Simulation summary

We ran r2SCAN+rVV10 on Cs2Na2As in R-3m, no. 166 and found that its density is 2.64 g/cm³, its energy above competing phases is 42 meV/atom, its cohesive energy is 1.75 eV/atom and its states at Fermi level is 0.28 per eV per atom.
When Zr4BN in Imma (face: (1 1 0)) is calculated with r2SCAN, the surface energy of the lowest termination of (110) is 1.73 J/m² and the work function of the lowest termination of (110) is 3.60 eV.
When inverse spinel magnesium thioindate in Imma, no. 74 is calculated with r2SCAN, the binding energy of a hydrogen-like donor is 15.1 meV, the orbital radius of a hydrogen-like donor is 37.6 Å and the static permittivity that screens a point charge is 12.7.
We ran r2SCAN on V2C in Pbcn and found that its energy of formation is -0.56 eV per atom. Measurements on V2C (phase not stated) find a formation enthalpy of -35.4 kcal/mol (298 K).